With HSEsol, we obtain for the (010) surface of In2ScAlN4 (Cm) (6.9 Å film) a calculated lowest direct band-gap energy E_dir of 2.214 eV.
With LDA, we obtain for Al2GeSiO7(010) surface (Cm, No. 8) (thickness t = 11.8 Å) an electron affinity χ of 4.45 eV.